DFT results

r2SCAN ΔSCF on r2SCAN+rVV10 geometries gives a C atom (in C12H10Mo; bonded to H, 2 C and Mo; one of 7 alike) of reacted Mo(C6H6)2 (split into C12H10Mo (on Ru) and 2 × H (on Ru)) on adsorbate-free Ru (0001) facet (surface coverage 0.99 nm⁻²) (remark: not checked against measurements; other products may be lower) a core-level C 1s binding-energy shift (relative to C bonded to H, 2 C and Mo in gaseous Mo(C6H6)2, after adding the adsorbate-free surface's work function) of -0.22 eV, an initial-state part of the C 1s shift (relative to C bonded to H, 2 C and Mo in gaseous Mo(C6H6)2, after adding the adsorbate-free surface's work function) of 1.87 eV and a final-state (screening) part of the C 1s shift (relative to C bonded to H, 2 C and Mo in gaseous Mo(C6H6)2, after adding the adsorbate-free surface's work function) of -2.09 eV.
DD-PBE0 on HSE06 geometries predicts that Ga$_\text{i}$ in β-Ga$_2$O$_3$ (charge +2, spin 1/2, about Cs symmetry, nucleus: Ga with 4 O at 1.82 to 2.13 Å and 1 Ga at 2.49 Å, part of the defect and with the most spin) (remark: this charge is never the stable one; the isotropic part lacks core polarization) has an isotropic hyperfine parameter a(⁶⁹Ga) of 2233 MHz and a ⁶⁹Ga anisotropic hyperfine parameter b (A∥ = a + 2b) of 74.0 MHz.